Relaxed structures from a DFT study of the reaction AlCl3* → AlCl2* + Cl* on Al-terminated Al3Ta(110) precovered with 7.2 Br per nm²

They can include metastable forms and reference structures, such as a clean host or a free molecule. Learned potentials proposed many of the starting structures, and made any amorphous part.

A slab (Al66Br10Ta18), relaxed in rev-vdW-DF2 with the first 48 atoms held:
94
Lattice="10.8783 0 0 -2.7196 12.8247 0 0 0 27.5" pbc="T T F"
Al 1.36 2.138 6
Al 4.079 2.138 6
Al 6.799 2.138 6
Al 9.518 2.138 6
Al -1.36 6.412 6
Al 1.36 6.412 6
Al 4.079 6.412 6
Al 6.799 6.412 6
Al -1.36 10.687 6
Al 1.36 10.687 6
Al 4.079 10.687 6
Al 6.799 10.687 6
Al 0 0 7.36
Ta 2.72 0 7.36
Al 5.439 0 7.36
Ta 8.159 0 7.36
Ta 0 4.275 7.36
Al 2.72 4.275 7.36
Ta 5.439 4.275 7.36
Al 8.159 4.275 7.36
Al 0 8.55 7.36
Ta 2.72 8.55 7.36
Al 5.439 8.55 7.36
Ta 8.159 8.55 7.36
Al 1.36 2.138 8.72
Al 4.079 2.138 8.72
Al 6.799 2.138 8.72
Al 9.518 2.138 8.72
Al -1.36 6.412 8.72
Al 1.36 6.412 8.72
Al 4.079 6.412 8.72
Al 6.799 6.412 8.72
Al -1.36 10.687 8.72
Al 1.36 10.687 8.72
Al 4.079 10.687 8.72
Al 6.799 10.687 8.72
Ta 0 0 10.079
Al 2.72 0 10.079
Ta 5.439 0 10.079
Al 8.159 0 10.079
Al 0 4.275 10.079
Ta 2.72 4.275 10.079
Al 5.439 4.275 10.079
Ta 8.159 4.275 10.079
Ta 0 8.55 10.079
Al 2.72 8.55 10.079
Ta 5.439 8.55 10.079
Al 8.159 8.55 10.079
Al 4.071 2.145 11.431
Al 6.812 2.134 11.41
Al 1.325 2.165 11.404
Al -1.333 6.419 11.391
Al 1.396 6.418 11.434
Al 4.105 6.414 11.417
Al 6.825 6.4 11.442
Al -1.349 10.677 11.398
Al 4.051 10.665 11.439
Al 6.779 10.672 11.427
Al 9.521 2.16 11.612
Al 1.359 10.668 11.587
Ta 2.675 0.009 12.743
Ta 5.468 4.273 12.744
Ta 8.187 8.526 12.714
Ta 0.048 4.368 12.754
Ta 2.775 8.503 12.757
Ta 5.416 12.803 12.784
Al 8.177 4.293 12.915
Al 0.031 8.518 12.917
Al 5.473 8.506 12.94
Al 2.684 12.815 12.947
Al 10.852 0.031 12.956
Al 2.755 4.315 13.04
Al 1.479 2.113 13.989
Al 4.114 2.168 14.12
Al 6.811 2.16 14.081
Al -1.333 6.444 14.094
Al 4.081 6.412 14.124
Al -1.354 10.646 14.051
Al 6.902 10.61 14.131
Al 4.246 10.745 14.117
Al 1.39 6.425 14.225
Al 6.813 6.401 14.287
Al 0.743 12.037 15.144
Al 9.037 0.818 15.182
Br -0.207 3.206 15.288
Br 2.353 9.821 15.29
Br 5.705 10.129 16.224
Br 8.521 6.065 16.264
Br 5.054 6.547 16.325
Br 7.44 2.326 16.468
Br -0.736 10.465 16.471
Br 1.296 6.511 16.576
Br 4.229 0.712 16.78
Br 10.384 0.201 16.967
